DFT results

Calculations on Mg2AlGa3Te8 (space group C2) with B3PW91 (remark: doubtful: it includes the strain energy of another functional's geometry) yield an energy of mixing from MgGa2Te4 and MgAl2Te4 in the I-4 structure of 0.550 meV/atom.